First-principles data

crystal & symmetry & system & functional & calculated widest gap near the Fermi level [eV] & calculated gap between filled and empty levels [eV] \\
\hline
MgZn$_{4}$S$_{3}$Te$_{2}$ & Cm & neutral Te vacancy (V$_{\mathrm{Te}}$) (next to 1 Mg and 3 Zn), 30-atom cell & SCAN+rVV10 & 1.004 & 1.004 \\